GGA-PBEsol predicts that a neutral V$_{Pt}$ center (site 2 of 3) in tetragonal Zn$_4$Pt$_5$Zr (P4/mmm, #123) (relative to the pure elements, supercell of 40 atoms) has a ΔE$_f$ of 2.36 eV.